Computed values

Within RPBE on r²SCAN geometries, vacancy-mediated sodium diffusion in hexagonal AlTi2C (P63/mmc) (substituting for Al, as a complex with a vacant Al site) (remark: not checked against measurements; a structure wasn't relaxed in its final electronic state; activation energies built on it missed their lab check) is found to have a migration barrier within the (001) plane of 0.77 eV and a maximum saddle-point energy of the dopant-moving jumps, with the lowest dopant–vacancy pair as zero of 0.38 eV.
A pair made of silicon replacing gallium and indium replacing gallium in hexagonal gallium(III) nitride (charge +1, C1 symmetry, local vibrational mode: the 7th highest of 7, in a phonon gap) was studied in DFT (r2SCAN) (remark: its lab check passed, but had no case like this), where its harmonic frequency ω equals 394 cm-1, its harmonic frequency with the defect's ²⁸Si replaced by ³⁰Si equals 388 cm-1 and its harmonic vibrational frequency with one ¹⁴N atom 1.79 Å from the defect's Si replaced by ¹⁵N equals 392 cm-1.
Within rev-vdW-DF2, PF3 adsorbed on an IrSi(011) slab (axes b < a < c), Si-terminated and precovered with 10.2 P per nm² (periodic surface cell of 1.57 square nanometres) (remark: this method missed its lab check on clean surfaces; the surface itself rearranges; the layer rearranges into a higher form than its reference, and a lower one may exist) is found to have an adsorbate binding energy (negative = attractive) of -0.52 eV and an adsorption energy difference from the bare surface (positive if weaker) of 0.78 eV.
Hafnium replacing indium in tetragonal ordered In0.5Al0.5P (P-4m2) was studied in DD-RSH-CAM (remark: this method missed its lab check on levels), where its ZPL energy for hole capture by the 0 charge state equals 1.84 eV, its relaxation energy for hole capture in charge state 0 equals 0.13 eV, its luminescence peak if a centre of charge 0 captures a hole radiatively equals 1.71 eV and its photoluminescence linewidth at 300 K for recombination of a valence-band hole with the defect in charge state 0 equals 0.19 eV.
Chlorine replacing nitrogen in wurtzite aluminium nitride (total magnetization (μB): 0 for q = 0, 1 for q = -1) was studied in DD-r²SCAN (remark: such values missed their lab check), where its ΔE_rel at q = 0, initial geometry q = -1 equals 0.81 eV, its electron–phonon coupling strength (Huang–Rhys factor) in charge state 0, from the geometry of charge state -1 equals 14, its effective phonon energy ħΩ in charge state 0, along the 0/-1 configuration coordinate equals 48 meV, its ΔE_rel at q = -1, initial geometry q = 0 equals 0.74 eV, its electron–phonon coupling strength (Huang–Rhys factor) in charge state -1, from the geometry of charge state 0 equals 13 and its effective phonon energy ħΩ in charge state -1, along the 0/-1 configuration coordinate equals 49 meV.
A pair made of strontium replacing lanthanum and silicon replacing lanthanum in hexagonal lanthanum(III) oxide (charge +1, spin 1/2, about C1 symmetry, nucleus: La with 7 O at 2.35 to 2.70 Å, 2.7 Å from the atom with the most spin) was studied in PBEsol on HSE06 geometries (remark: a lower, rearranged state exists; the isotropic part lacks core polarization), where its A_iso(¹³⁹La) equals -11.1 MHz and its axial component T of the ¹³⁹La A-tensor (A∥ = a_iso + 2T) equals -1.70 MHz.
A Ga atom (neighbours O at 1.83, 1.90, 1.94, 1.99 and 2.05 Å; nearest metal Ga at 2.89 Å; 2.41 Å from the defect) at interstitial H (charge +1; as a hydroxyl; nearest metals Ga at 2.4 Å, Ga at 2.4 Å, Ga at 2.8 Å, Zn at 3.0 Å and Ga at 3.1 Å) in amorphous In-Ga-Zn oxide (In:Ga:Zn = 1:4:1) was studied in LAK ΔSCF on r²SCAN geometries (remark: not checked against measurements; a learned potential made the glass; without the cell's charged background, about 0.2 eV higher per unit of positive charge), where its Ga 2p chemical shift in binding energy, referenced to the average of all Ga sites in the defect-free film equals 0.21 eV.
A pair made of fluorine replacing oxygen and fluorine replacing oxygen in rutile (titania) (charge 0, spin 1, about C2 symmetry, nucleus: O with 3 Ti at 1.86 to 2.03 Å, 2.03 Å from the atom with the most spin, mean of 2 alike) was studied in PBEsol on HSE06 geometries (remark: the sign means little, as η is near 1), where its CQ(¹⁷O) equals -1.16 MHz.
Vacancy-mediated tungsten diffusion in cubic rhodium aluminide (Pm-3m) (substituting for Al, as a complex with a vacant Al site) was studied in PBEsol on r²SCAN geometries (remark: not checked against measurements; activation energies built on it missed their lab check), where its 3D migration barrier equals 3.58 eV and its maximum saddle-point energy of the dopant-moving jumps, with the lowest dopant–vacancy pair as zero equals 3.58 eV.
One impact of a neutral 50 eV Ar atom on bare Al(100) slab (impact along the surface normal, target point offset 0.1 Å from the highest Al, initial lateral distances 0.10 Å to top Al and 1.90 Å to subsurface Al (2.1 Å deep), substrate temperature 0 K, depths referenced to the highest host atom, positive inward) was studied in r²SCAN molecular dynamics (remark: one trajectory, not a mean), where its potential energy change at 0.8 fs equals -0.02 eV, its potential energy change at 5 fs equals 0.05 eV, its potential energy change at 9.2 fs equals 0.53 eV, its potential energy change at 13.4 fs equals 2.65 eV, its potential energy change at 18 fs equals 17.33 eV and its potential energy change at 19.1 fs equals 20.99 eV.
The band of the antisymmetric C-H stretch of CH3 bonded to N (mixed with the symmetric C-H stretch of CH3 bonded to C; the lower in wavenumber of 2 such; one mode per cell) at the reacting site after the step O-H* + (O)2Hf(NEtMe)2* → (O)3Hf(NEtMe)* + HNEtMe (earlier: Hf(NEtMe)4 binds at O-H and loses NEtMe as HNEtMe, then the grafted group loses NEtMe as HNEtMe to another O-H) on a-SiO2 with 4.1 surface OH sites per nm² (slab model with a cell area of 1.5 nm²) was studied in DFT (PBEsol) (remark: such values missed their lab check in r2SCAN+rVV10; one small patch, and a learned potential made the glass; the product may have lower forms), where its harmonic frequency ω equals 2954 cm-1.
the reaction AlH(CH3)2* → AlH(CH3)* + CH3* on Al/Sc-terminated Al3Sc(111) precovered with 3.0 (Cp) per nm² (2.03 nm² cell) was studied in harmonic transition-state theory on RPBE//rev-vdW-DF2 (remark: the surface itself rearranges; may include a further rebuilding of the surface), where its base-10 logarithm of the forward reaction rate constant in s⁻¹ at 200 °C equals 1.6, its base-10 logarithm of the forward reaction rate constant in s⁻¹ at 300 °C equals 3.4, its base-10 logarithm of the forward reaction rate constant in s⁻¹ at 400 °C equals 4.7, its log10 of the reverse reaction rate per site in s⁻¹ at unit coverages and 300 °C equals 3.3 and its log10 of the unblocked reaction probability per gas-surface encounter at 300 °C (no blocking by the layer) equals -12.8.
substitutional F on the O site in amorphous Ga-Zn-O (Ga:Zn = 5:1) (O position with first-shell Ga at 1.82, 1.84, 1.95 Å in the undefected host, EF at the CB minimum, (1/2)F2 and (1/2)O2 as energy references) was studied in DFT (r2SCAN) (remark: a learned potential made the glass; not checked against measurements; one site in one model; may include the glass's own relaxation; includes a lasting rearrangement of the glass), where its ΔEf (charge +1) equals -0.60 eV.
A Ga atom (bonded to 4 O; to 5 O without the defect; 2.26 Å from the defect) at an O vacancy (charge +2; the missing O was bonded to 1 In and 3 Ga; nearest metals In at 2.0 Å, Ga at 2.3 Å, Ga at 2.3 Å, Ga at 2.6 Å and Ga at 3.4 Å) in amorphous In-Ga-Zn-O (In:Ga:Zn = 1:2:1) was studied in DFT (r2SCAN) (remark: not checked against measurements; a learned potential made the glass; includes a lasting rearrangement of the glass; without the cell's charged background, about 0.2 eV higher per unit of positive charge; with the core hole its sign may differ), where its initial-state Ga 1s core-level binding energy shift relative to the Ga average in the defect-free film equals 0.21 eV and its Ga 1s binding energy shift without final-state effects, relative to the same atom in the absence of the defect equals 0.04 eV.
An O atom (bonded to 2 Ga at 1.81 to 1.85 Å and 2 Zn at 2.18 to 2.27 Å; 3.3 Å from the defect's centre; 3.5 Å into the amorphous InGaZnO4 from the interface) at an O vacancy with added Cl (charge +1; 2.5 Å into the amorphous InGaZnO4 from the interface) in a stack of amorphous SiO2 on amorphous InGaZnO4 was studied in r²SCAN ΔSCF on HSE06 geometries (remark: atoms' shifts narrowly missed their lab check; one small model of the interface; includes a wider rearrangement of the stack), where its XPS binding-energy shift of O 1s from the same atom's defect-free value equals 0.45 eV.
Within DFT (r2SCAN), a pair made of a native oxygen interstitial and a native oxygen interstitial in ordered Hf0.5Zr0.5O2 (Pc) (polar orthorhombic phase, Hf and Zr in alternate (001) planes, charge +2, at a 3-fold site of O, C1 symmetry, local vibrational mode: the 3rd highest of 3, mainly a stretch of O-O) (remark: its lab check passed, but had no case like this; the structure may be metastable in r2SCAN) is found to have an isotope shift of the harmonic wavenumber for ¹⁸O in place of ¹⁶O at a nearby O and the O with the shortest nearest-neighbour distance of the defect's 3 of -22.9 cm-1 and a harmonic mode shift Δν upon ¹⁸O labeling of one ¹⁶O site 1.48 Å away from the defect O of -22.5 cm-1.
Within PBEsol on HSE06 geometries, a pair made of zirconium replacing hafnium and lanthanum replacing hafnium in monoclinic hafnium dioxide (P21/c) (charge +2, spin 3/2, about C1 symmetry, nucleus: Hf with 7 O at 2.00 to 2.30 Å, 7.45 Å from the atom with the most spin) is found to have a N↑ − N↓ in the atom's Voronoi cell of -0.009 electrons.
the reaction Cu(hfac)2* → Cu(hfac)* + hfac* on Al-terminated θ-CuAl2(001) precovered with 1.6 CH3CH(CH2)CH3 per nm² (1.83 nm² cell, hfac: hexafluoroacetylacetonate) was studied in r²SCAN+rVV10//rev-vdW-DF2 (remark: the same calculation in rev-vdW-DF2 missed its lab check on clean surfaces' barriers; the surface itself rearranges; an adsorbed state may be short-lived; it may split as it lands; the layer has a lower arrangement that the search missed; the saddle has no imaginary mode on a rigid slab), where its Ea from the adsorbed reactant equals 0.07 eV.
the reaction SiH3CH3* → SiH2CH3* + H* on Ni/Si-terminated NiSi(111) precovered with 0.6 iPr-dad per nm² (1.54 nm² cell, iPr-dad: 1,4-diisopropyl-1,4-diazabutadiene) was studied in rev-vdW-DF2 (remark: this method missed its lab check on clean surfaces' barriers; the saddle is mainly another motion than the bond's breaking), where its reverse activation energy relative to the separately adsorbed products equals 1.44 eV and its Ea,app (from the gas-phase reactant) equals -0.17 eV.
Within DFT (r2SCAN), an In atom (bonded to 5 O; 2.81 Å from the defect) at interstitial H (charge -1; as a hydroxyl; nearest metals Zn at 2.3 Å, In at 2.5 Å, Zn at 2.6 Å, In at 2.8 Å and In at 2.8 Å) in amorphous In-Ga-Zn-O (In:Ga:Zn = 2:1:3) (remark: such values missed their lab check, which had only other elements; a learned potential made the glass; it may ionize in a larger cell; metals trap two of the electrons, and in HSE06 such forms are almost never as stable as charge +1) is found to have a ¹¹⁵In C_Q of -183 MHz and an electric-field-gradient (EFG) asymmetry η of 0.64.
the reaction Mo(cyclo[C(CH2)CHCHCHCHCH])(PhMe)* → Mo(PhMe)* + cyclo[C(CH2)CHCHCHCHCH]* on Mo(110) precovered with 9.1 O per nm² (periodic surface cell of 1.75 square nanometres) was studied in optB88-vdW//rev-vdW-DF2 (remark: the same calculation in rev-vdW-DF2 missed its lab check on clean surfaces' barriers; the saddle has no imaginary mode on a rigid slab; the clean surface was searched harder than the layer; the saddle is mainly another motion than the bond's breaking; it binds differently on the clean surface; the clean surface's cell may differ in width), where its transition-state destabilisation relative to the clean surface, both energies referenced to the gas (positive = less stable) equals 1.83 eV.
Within harmonic transition-state theory on rev-vdW-DF2, the bond-breaking step that turns adsorbed SiI2CH2CHCH2 into adsorbed SiICH2CHCH2 plus iodine adatom on Co/Si-terminated CoSi2(110) (remark: this method missed its lab check on barriers; the surface itself rearranges) is found to have a log10 of the reverse reaction rate per site in s⁻¹ at unit coverages and 300 °C of 10.5.
Within DFT (PBEsol), vacancy-containing ZrO2, antipolar o-phase (Pbca), 3.12% of O lattice sites unoccupied without compensation (clamping: polar-phase (001) plane at -2% biaxial strain, orientation: lowest in energy for this phase, cell: Zr32O62) (remark: not checked against measurements) is found to have a computed energy band gap (counting any defect levels) of 0.94 eV.
Within HSE06 on r²SCAN geometries, an O atom (bonded to 3 In and 1 Zn at 2.15 to 2.33 Å) in amorphous In-Ga-Zn oxide (In:Ga:Zn = 5:1:6) (defect-free, quenched sample 5) (remark: such values missed their lab check; a learned potential made the glass) is found to have a ¹⁷O quadrupole coupling C_Q (eQV_zz/h) of 3.78 MHz.
Within r²SCAN ΔSCF, a pair made of a hydrogen interstitial defect and magnesium replacing scandium in cubic scandium(III) oxide (Ia-3) (charge 0, on the Sc site with 6 O at 2.08 to 2.16 Å, atom: O with 1 H at 1.02 Å, 1 Mg at 2.19 Å, 3 Sc at 2.21 to 2.36 Å and 1 O at 2.55 Å, 1.0 Å from the defect) (remark: such values missed their lab check) is found to have a change in oxygen 1s binding energy from its perfect-crystal value of 1.75 eV, an initial-state term of ΔEB(O 1s) (defective minus perfect crystal) of 1.08 eV and a final-state term of the O 1s CLS (referenced to the defect-free bulk) of 0.67 eV.
Y on Al's site in rhombohedral LaAlO3 (R-3c) (in the growth that favours it most, with chemical potentials relative to the elements of -1.25 eV for Y and -0.43 eV for Al) was studied in r²SCAN with HSE06 band edges + a polaron self-interaction correction (remark: not checked against measurements), where its formation energy in the +1 charge state with the Fermi level at the valence band maximum equals 1.99 eV.
C on P's site next to C on P's site in zinc-blende InP (F-43m) (charge +2, Cs symmetry) was studied in PBEsol at r²SCAN's lattice, where its C-C bond distance at the defect in a 64-site cell with one k-point equals 1.269 Å.
Within r²SCAN+rVV10//rev-vdW-DF2, the reaction RhCl(CO)2* → RhCl(CO)* + CO* on Si-terminated MnP-type RhSi(011) (axes b < a < c) precovered with 7.6 CH3 per nm² (periodic surface cell of 1.58 square nanometres) (remark: the same calculation in rev-vdW-DF2 missed its lab check on clean surfaces' barriers; the layer rearranges into a higher form than its reference, and a lower one may exist; the search may have missed a lower arrangement of the layer; the barrier may be far too high, as the top wasn't joined to the reactant; no saddle, as the path falls straight to the products) is found to have an apparent barrier along the proposed path, referenced to the gas-phase reactant of -1.64 eV.
an added Mo atom in a-CaMgSi2O6 (total cell charge +2, mean over cells of the lowest-energy site) was studied in DFT (r2SCAN) (remark: a learned potential made the glass), where its QTAIM charge of Mo equals 1.58 e and its total spin magnetic moment equals 3 μ_B.
NH/Ni2Al3(10-11) (Al-terminated) was studied in rev-vdW-DF2 (remark: this method missed its lab check), where its reaction energy of formation from gaseous NH3 and gaseous H2 equals -1.26 eV.
Within HSE06 on r²SCAN geometries, an O atom (bonded to 2 In and 1 Ga; 3.35 Å from the defect) at an O vacancy (charge +2; the missing O was bonded to 1 In and 2 Ga; nearest metals Ga at 1.9 Å, Ga at 2.3 Å, In at 2.5 Å, In at 3.0 Å and Ga at 3.2 Å) in amorphous In-Ga-Zn-O (In:Ga:Zn = 2:3:1) (remark: such values missed their lab check; a learned potential made the glass) is found to have a ¹⁷O quadrupole coupling C_Q (eQV_zz/h) of 4.32 MHz.
Within DFT (r2SCAN), an O atom (bonded to 4 Zn; 2.63 Å from the defect) at an O vacancy holding two H (charge 0; as two H on metals; the missing O was bonded to 1 Ga and 3 Zn; nearest metals Ga at 1.7 Å, Zn at 2.2 Å, Zn at 2.4 Å, Zn at 2.5 Å and Zn at 3.3 Å) in amorphous Ga-Zn oxide (Ga:Zn = 1:2) (remark: such values missed their lab check; a learned potential made the glass; includes a lasting rearrangement of the glass) is found to have a ¹⁷O quadrupole coupling C_Q (eQV_zz/h) of -1.32 MHz and an electric-field-gradient (EFG) asymmetry η of 0.81.